First-principles data

PBEsol on r²SCAN geometries run on Ru (space group P6_3/mmc, hexagonal), Ru-site Cd at the energy barrier top for 1/3[-12-10] shear on (10-10) (remark: not checked against measurements; the reference site may not be converged) finished: ΔE_seg (site adjacent to the fault plane, nearest position, negative = segregation favored) = -0.715 eV
PBEsol on r²SCAN geometries run on SiC (space group F-43m, cubic), Si_C at the (110) APB, after sliding sideways from the ideal structure, charge 0 (remark: not checked against measurements; the reference site may not be converged) finished: ΔE_seg (site adjacent to the fault plane, nearest position, negative = segregation favored) = -2.387 eV